* SnV2O6 (C2/m): Boltzmann equation in the hybrid HSE06 off-diagonal share of the phonon thermal conductivity at 300 K calculated with HSE06 3.26 %, mode-averaged phonon linewidth normalized by frequency at 300 K with the HSE06 hybrid functional 2.2 %
* La5Ge5Si2 (C2/m): DFT (r2SCAN) width of the photon-energy interval showing hyperbolic behaviour 0.00 eV, chroma C* 2, L* 77, red–green coordinate a* -1, yellowness (b*) 2, minimum ħω_p over polarizations 2.00 eV
* defect chalcopyrite HgAl2S4: AFQMC on the volume (against r2SCAN) relative change in cell volume on going from DFT to auxiliary-field QMC -2.4 %
* cubic Be4WO7 (F-43m, no. 216): DFT (r2SCAN) r2SCAN-BTE phonon thermal conductivity at 300 K, maximised over all directions 41.99 W/(m K)
* rhombohedral ZnAlPS (R3m, no. 160): G₀W₀@r2SCAN computed direct–fundamental quasiparticle gap difference (G₀W₀, electron–hole interaction neglected) 0.00 eV
* tetragonal Ag2MgGeSe4 (I-4, no. 82): r2SCAN's bands fitted to HSE06's (with spin-orbit coupling) band-gap energy of the bands employed, from HSE06 with spin-orbit coupling (SOC) 1.55 eV
* triclinic Mn2Fe5 (P-1, no. 2): DFT (r2SCAN) net magnetization 1.84 μB per atom
* MgHgZn2O4 (I-42m), (112) surface: DFT (r2SCAN) γ_surf 1.20 J m-2
* monoclinic Sr2ZnAl3 (Cm, no. 8): DFT (r2SCAN) average volume per atom 24.6 Å3/atom
* NiAs2O4 (P42/mbc): r2SCAN+U net magnetization 0.00 μB per atom
* orthorhombic Ba2CdAsP (Cmc21, no. 36), (0 1 1) facet: DFT (r2SCAN) γ_surf 0.62 J m-2
* RuO2 (P42/mnm): DFT-PBEsol rigidity modulus 97 GPa, Young's modulus of elasticity 262 GPa